Task: estimate the DFT-PBEsol result for Ag<sub>3</sub>Au<sub>3</sub>Bi<sub>2</sub> [Pmm2] (in the Au<sub>3</sub>Ag<sub>3</sub>Sn<sub>2</sub> lattice).
Answer: mean nearest-neighbor separation 2.840 Å and mean Bi-site bond distance (CN = 12) 3.063 Å

Task: estimate the DFT-PBEsol result for HfTa3O8 [Pmmm] (on the lattice of HfV3O8).
Answer: mean nearest-neighbor separation 1.928 Å and mean Ta-site bond distance (CN = 6) 1.961 Å

Q: What does DFT-PBEsol give for gallium phosphide [Pa-3] (in the GaAs lattice)?
A: The mean nearest-neighbor separation is 2.358 Å and the mean P-site bond distance (CN = 4) is 2.471 Å.

Task: estimate the PBE+D3(BJ) result for Sb2Te3 [R-3m] (+1.5% uniaxial strain along [11-20], other dimensions held).
Answer: mean nearest-neighbor separation 3.036 Å, shortest center-to-vertex distance in the Sb coordination polyhedron 3.007 Å and longest Sb–X distance (X = first-shell neighbor) 3.166 Å

Task: estimate the DFT-PBEsol result for a sheet of AlI<sub>2</sub>Pd<sub>5</sub> (uniaxially strained in-plane by -0.75%, normal to a shortest lattice vector).
Answer: mean nearest-neighbor separation 2.672 Å, separation of the outermost nuclei along the surface normal 7.185 Å, shortest center-to-vertex distance in the Pd coordination polyhedron 2.659 Å, longest Pd–X distance (X = first-shell neighbor) 2.834 Å and transverse in-plane strain ε<sub>trans</sub> 0.190 %

Q: What does DFT-r2SCAN give for Ag<sub>2</sub>S<sub>6</sub>TeV<sub>3</sub> [P-62m] (uniaxial ε_[1-100] = +2.4%, ε<sub>⊥</sub> = 0)?
A: The mean nearest-neighbor separation is 2.402 Å, the shortest center-to-vertex distance in the Te coordination polyhedron is 2.644 Å and the longest Te–X distance (X = first-shell neighbor) is 2.644 Å.

Q: What does DFT-PBEsol give for GeTiO4 [Pmn21] (on the lattice of GeSiO4)?
A: The mean nearest-neighbor separation is 1.836 Å and the mean Ti-site bond distance (CN = 6) is 1.878 Å.

Q: What does DFT-PBEsol give for Pb4Mg4S7Se [Cm] (+1% biaxial strain in the (100) plane, other dimensions held)?
A: The mean nearest-neighbor separation is 2.577 Å, the shortest center-to-vertex distance in the Mg coordination polyhedron is 2.447 Å and the longest Mg–X distance (X = first-shell neighbor) is 2.657 Å.

Task: estimate the DFT-PBE result for WMoO6 [Amm2] (+3% uniaxial strain along [010], other dimensions held).
Answer: mean nearest-neighbor separation 1.798 Å, shortest center-to-vertex distance in the Mo coordination polyhedron 1.738 Å and longest Mo–X distance (X = first-shell neighbor) 1.907 Å

Q: What does DFT-PBEsol give for Ga<sub>2</sub>InO<sub>6</sub>Sc [R3] (-3% biaxial strain parallel to (0001), zero out-of-plane strain)?
A: The mean nearest-neighbor separation is 1.933 Å, the shortest center-to-vertex distance in the Ga coordination polyhedron is 1.903 Å and the longest Ga–X distance (X = first-shell neighbor) is 2.026 Å.

Task: estimate the DFT-PBE result for C<sub>4</sub>HfMoTi<sub>2</sub> [P2/m] (uniaxial ε_[001] = +3.6%, ε<sub>⊥</sub> = 0).
Answer: mean nearest-neighbor separation 2.213 Å, shortest center-to-vertex distance in the Mo coordination polyhedron 2.220 Å and longest Mo–X distance (X = first-shell neighbor) 2.247 Å

Q: What does DFT-PBEsol give for Rb2Se [Fm-3m] (on the lattice of Rb2S)?
A: The mean nearest-neighbor separation is 3.326 Å and the mean Se-site bond distance (CN = 8) is 3.326 Å.